First-principles data

the pre-reaction complex of the gas-phase ligand exchange Nb(CH$_3$)$_3$Cl$_2$ + SiH$_3$N(CH$_3$)$_2$ → Nb(N(CH$_3$)$_2$)(CH$_3$)$_2$Cl$_2$ + SiH$_3$CH$_3$ (multiplicity = 1) was studied in PW6B95-D3(BJ)//ωB97X-D3(BJ) (remark: not checked against measurements), where its relative enthalpy at 298 K (vs. separated reactants) equals -12.2 kJ mol⁻¹.